Formula & Symmetry & Theory & Remark & Highest optical phonon frequency at Γ [cm⁻¹] \\
\hline
Co3CuN & Pm-3m & SOGGA11 & without LO-TO splitting & 579 \\